| formula | symmetry | system | theory | remark | result |
|---|---|---|---|---|---|
| unsupported (110) nanosheet comprising 8 cationic layers of orthorhombic Pca21-Hf₀.₅Zr₀.₅O₂ | - | polar axis c, Hf and Zr in alternate planes, in-plane lattice relaxed, with areas as cut, bare | r2SCAN+rVV10 | not checked against measurements | effective coordination number (ECN) in cation layer 1 from the surface, top and bottom averaged 5.3; effective coordination number (ECN) in cation layer 2 from the surface, top and bottom averaged 6.6; effective coordination number (ECN) in cation layer 3 from the surface, top and bottom averaged 6.8; effective coordination number (ECN) in cation layer 4 from the surface, top and bottom averaged 6.8 |
| CH₃C(O)CC(CH₃)O* on Al/Ni-terminated NiAl(110) | - | - | rev-vdW-DF2 | - | Bader net charge Q_ads -1.32 e; ΔΦ upon adsorption (1 adsorbate per 0.94 nm²) -0.93 eV; maximum harmonic vibrational wavenumber of the adsorbate 3078 cm-1 |
| Al(CH3)Cl2 adsorbed on Ru(0001) | - | - | r2SCAN+rVV10//rev-vdW-DF2 | the same calculation in rev-vdW-DF2 missed its lab check; a bond is so stretched that an adsorbate may be little more than its pieces; some starts fell apart, so it may be short-lived | adsorption energy E_ads (negative = bound) -2.81 eV; ΔE_f [Al(s), CH₄(g), HCl(g), H₂(g) reference] -4.36 eV |
| Al | #225 | free-standing [110] NW (diameter 2.66 nm), 99 atoms in one repeat length | PBEsol on rescaled r2SCAN geometries | this method missed its lab check on elements' work functions | WF 4.15 eV |
| wurtzite Al₀.₆₇Sc₀.₃₃N co-doped with Zn on 2.08% of cation sites and O on 2.08% of anion sites | - | fully relaxed Al₃₁Sc₁₆ZnN₄₇O supercell, one special quasi-random structure | DFT-LDA | - | ε_11^S (static, ⊥ c) 9.80; static dielectric constant along c at fixed strain 14.97 |
| TaF₄ + H channel of gas-phase TaHF₄ dissociation | - | - | CCSD(T)//ωB97X-D3(BJ) | not checked against measurements | bond dissociation energy (BDE) at 0 K 2.93 eV |
| amorphous In-Ga-Zn-O (In:Ga:Zn = 1:3:2) | - | O atom (bonded to 2 In, 1 Ga and 1 Zn; 2.57 Å from the defect) at interstitial H (charge -1; as H on metal; nearest metals In at 1.8 Å, Zn at 2.0 Å, In at 2.8 Å, Ga at 2.9 Å and Zn at 3.2 Å) | DFT (r2SCAN) | such values missed their lab check; a learned potential made the glass; usually not the lowest form at this charge | ¹⁷O quadrupolar coupling constant C_Q 3.82 MHz; quadrupole asymmetry parameter η 0.80 |
| bare Mo(110) | - | reaction GaMe3 → GaMe2* + Me* (GaMe3 = trimethylgallium) at a full inhibitor layer of (dimethylamino)trimethylsilane (bound by SiMe3(NMe2) → SiC5H14N* + ½ H2; 2.0 per nm²), 1.54 nm² cell | rev-vdW-DF2//r2SCAN+rVV10 | not checked against measurements; the inhibitors move aside, over an unknown barrier; the top may be a constrained point on the way into the layer | transition-state energy relative to the separated reactants -0.22 eV |